Calculated properties

Formula  Case  Functional  Remark  Result
a Ga dangling bond (backed by three N) with added NH2 near the interface of Si3N4 on the polar faces of Al0.25Ga0.75N  0.6 Å into the Al0.25Ga0.75N from interface 1, the metal face, (0001), of Al0.25Ga0.75N against Si3N4  HSE06  one site in one model; the site was built around H, so may be tight; a lower structure may be missing; the passivant also bonds to other atoms; its depth differs with its charge; not checked against measurements  passivation reaction energy (negative if exothermic) exchanging atoms with N2 molecules and H2 molecules at a Fermi level at mid-gap of Al0.25Ga0.75N -2.06 eV; passivation energy E_pass (NH3 in, 1/2 H2 out, negative = exothermic) at midgap Fermi level of Al0.25Ga0.75N -0.95 eV
O vacancy complexed with NH near the GeO2-Ge(001) interface  0.4 angstroms inside the GeO2 (amorphous) from interface 1  HISS  one site in one model; not checked against measurements  ΔE_rxn for passivation against N2 and H2 molecules at a mid-gap EF of Ge (negative exothermic) -1.53 eV; passivation energy ΔE_pass with NH3 as precursor and H2 as by-product (negative = exothermic), EF at midgap of Ge -0.30 eV
O vacancy with extra NH, near the a-Al2O3/a-SiO2 interface  0.6 angstroms inside the Al2O3 (amorphous) from interface 1  HISS  one site in one model; a lower structure may be missing; not checked against measurements  reaction energy of passivation referenced to N2 and H2 molecules (exothermic < 0), Fermi level at amorphous Al2O3 mid-gap -2.59 eV; passivation reaction energy (negative if exothermic) from NH3, releasing H2, Fermi level at mid-gap of amorphous Al2O3 -1.36 eV